Formula & Space group & Case & Method & Result \\
\hline
Mg$_{2}$Hg$_{2}$SSe$_{3}$ & P3m1 & -3% biaxial strain in the (10-10) plane, other dimensions held & HSE & average nearest-neighbour interatomic distance 2.516 Å; min. S–1NN distance 2.411 Å; longest S bond length in the first coordination shell 2.537 Å \\
solid hydrogen peroxide (HO) & P4$_{1}$2$_{1}$2 & +2.4% biaxial strain in the (110) plane, other dimensions held & HSE06+D3 & average nearest-neighbour interatomic distance 0.991 Å; min. H–1NN distance 0.991 Å; longest H bond length in the first coordination shell 0.991 Å \\